monoclinic TlH2F3 (C2/c, monoclinic)
functional: r2SCAN
computed bandgap: 5.13 eV

Chevrel-phase PrMo6S8
functional: r2SCAN
remark: metallic, and in good metals electrons carry most of the heat
Pugh's ratio B/G: 1.90
longitudinal elastic wave velocity (v_l): 5.19 km/s
shear-wave speed c_s: 2.89 km/s
mean sound velocity v_m: 3.21 km/s
Debye characteristic temperature: 361 K
κ_ph,min: 0.87 W/m-K

rhombohedral Cs8HI4Br3 (R-3m, rhombohedral)
functional: r2SCAN+rVV10
NN Cs–H separation: 3.47 Å
NN Cs–Br separation: 3.60 Å
NN Cs–I separation: 3.78 Å

tetragonal La2Pt4Sn3Ge (P-4m2, tetragonal)
functional: r2SCAN
ΔE_f: -0.96 eV per atom

monoclinic Mg3CrI8 (C2/m, monoclinic)
functional: r2SCAN+U+rVV10
net magnetic moment μ: 0.33 μ_B/atom

NaSmGeO4 (Pnma)
functional: r2SCAN
DOS effective mass m_d* of the conduction band: 0.45 m_0
effective density of states in the conduction band at 300 K: 7.6e+18 per cm³
gap to the next-higher conduction band: 1.22 eV
hole effective mass m_p*: 3.3 m_0
valence band DOS mass: 6.4 m_0
valence band effective density of states N_v at 300 K: 4.1e+20 per cm³

orthorhombic ZrPd3Au2 (Cmmm, orthorhombic)
functional: r2SCAN
reflectance (λ = 450 nm): 54 %
reflectance (λ = 550 nm): 53 %
reflectance (λ = 633 nm): 54 %
reflectance (λ = 650 nm): 54 %

monoclinic Y6ZnSe5 (C2/m, monoclinic)
functional: r2SCAN
electron occupation of the 4d subshell per yttrium atom: 2.2
electron occupation of the 3d subshell per zinc atom: 9.9
mean energy of the filled zinc 3d states measured from the Fermi level: -7.23 eV
electron occupation of the 4p subshell per selenium atom: 4.6
mean energy of the filled selenium 4p states measured from the Fermi level: -4.94 eV